| Formula | Case | Method | Remark | Result |
|---|---|---|---|---|
| clean m-HfO2(-111) | surface Hf atom (bonded to H and 6 O; 0.8 Å below the adsorbate-free surface's top heavy atom) beside reacted SiH4 (split into SiH3 (on O) and H (on Hf)), coverage 0.76 × 10¹⁴ cm⁻² | r2SCAN+rVV10 | other products may be lower | Hf–H bond length 1.87 Å; smallest bond length d(Hf–O) 2.09 Å; longest Hf–O bond length 2.32 Å |
| α-cristobalite SiO2(101) with 4.9 single silanols per nm² | Hf atom (in C12H15Hf; bonded to H and 10 C, and to O of the surface) of the adsorbed product of the step O-Hf(MeCp)2(OMe)* → O-HfH(MeCp)2* + H2C=O (earlier: Hf(MeCp)2Me(OMe) binds at O-H and loses Me as CH4), coverage 0.61 per nm² | r2SCAN+rVV10 | the product may have lower forms | Hf–H bond length 1.87 Å; smallest bond length d(Hf–C) 2.45 Å; longest Hf–C bond length 2.56 Å; Hf–O bond length to the surface 1.97 Å; z − z(top heavy atom of the adsorbate-free surface) 1.9 Å |